Computed values

DFT (LDA) gives the (100) surface of Hg2Zn3Se5 (space group Imm2) (8.2 Å film) an ionization potential (IP) of 5.76 eV.
WC gives the (1 1 0) surface plane of Ag2PbBr4 (silver lead bromide) (space group C2/m) (12.7 Å thick film) an ionization potential (IP) of 6.27 eV.
r2SCAN+D4 gives the (11-20) surface plane of ordered Cd0.4Zn0.6S0.4Se0.6 (space group R3m) (8.0 Å thick film) an ionization potential (IP) of 6.06 eV.
vdW-DF2 gives the (0 0 1) surface plane of CrBr2 (chromium bromide) (space group P42/mnm) (7.5 Å thick film) an ionization potential (IP) of 5.67 eV.
DFT-r2SCAN gives the (1 1 0) surface plane of Ba2CaSeO6 (space group Fm-3m) (5.8 Å thick film) an ionization potential (IP) of 4.89 eV.
DFT-HSE06 predicts that the neutral point defect V_Se (site 1 of 4) in a sheet of ordered Sn0.75Ge0.25SSe (36-atom supercell) has an ionization potential (IP) of 6.07 eV.
DFT-HSE06 gives the (11-20) surface plane of ordered Cd0.5Hg0.5S (space group P3m1) (8.3 Å thick film) an ionization potential (IP) of 6.40 eV.
TASK gives the (0 1 0) surface plane of InAlTe3 (indium aluminum telluride) (space group Cc) (19.3 Å thick film) an ionization potential (IP) of 5.30 eV.
HLE17 gives the (110) surface of BaYNO (space group Pca21) (10.9 Å film) an ionization potential (IP) of 2.86 eV.
PBEsol+D3(BJ) predicts that a sheet of Ca2SCl2 (space group R-3m) (2 ML) has an ionization potential (IP) of 7.06 eV.
DFT-r2SCAN predicts that the (0 0 1) surface plane of CsAlSe2 (cesium aluminum selenide) (space group C2/c) (11.1 Å thick film) has an ionization potential (IP) of 5.36 eV.
rVV10 predicts that a sheet of TiBr2 (titanium bromide) (space group C2/m) (1 ML) has an ionization potential (IP) of 4.60 eV.
r2SCAN+D3(BJ)-ATM gives the (10-10) surface plane of Fr2ThI6 (francium thorium iodide) (space group P-3m1) (14.5 Å thick film) an ionization potential (IP) of 5.78 eV.
DFT-r2SCAN gives the (010) surface of HgZn4SeTe4 (space group Cm) (8.6 Å film) an ionization potential (IP) of 5.50 eV.
DFT-HSE06 gives the (110) surface of AcSCl (space group F-43m) (17.2 Å film) an ionization potential (IP) of 5.61 eV.
r2SCAN+rVV10 gives a sheet of ThOPo (space group P4/nmm) (2 ML) an ionization potential (IP) of 5.25 eV.